crystal	method	remark	result
AsS glass (atomic ratio As:S = 50:50)	r2SCAN+rVV10	a learned potential made the glass	harmonic heat capacity (500 K) 0.450 J/(g K); harmonic heat capacity (600 K) 0.455 J/(g K)
zinc aluminum oxide glass (Zn$_{0.79}$Al$_{0.21}$O$_{1.105}$)	r2SCAN+rVV10	a learned potential made the glass	harmonic heat capacity (100 K) 0.242 J/(g K); harmonic heat capacity (150 K) 0.348 J/(g K); harmonic heat capacity (200 K) 0.430 J/(g K); harmonic heat capacity (250 K) 0.492 J/(g K); harmonic heat capacity (300 K) 0.537 J/(g K); harmonic heat capacity (400 K) 0.595 J/(g K)
Sb-Te-Ge glass (37 at.% Te and 25 at.% Ge, balance Sb)	r2SCAN+rVV10	a learned potential made the glass	harmonic heat capacity (100 K) 0.178 J/(g K); harmonic heat capacity (150 K) 0.200 J/(g K); harmonic heat capacity (200 K) 0.210 J/(g K); harmonic heat capacity (250 K) 0.214 J/(g K); harmonic heat capacity (300 K) 0.217 J/(g K); harmonic heat capacity (400 K) 0.220 J/(g K)
hafnium aluminum zirconium oxide glass (Hf$_{0.77}$Al$_{0.15}$Zr$_{0.08}$O$_{1.925}$)	r2SCAN+rVV10	a learned potential made the glass	harmonic heat capacity (100 K) 0.122 J/(g K); harmonic heat capacity (150 K) 0.184 J/(g K); harmonic heat capacity (200 K) 0.234 J/(g K); harmonic heat capacity (250 K) 0.273 J/(g K); harmonic heat capacity (300 K) 0.301 J/(g K); harmonic heat capacity (400 K) 0.338 J/(g K)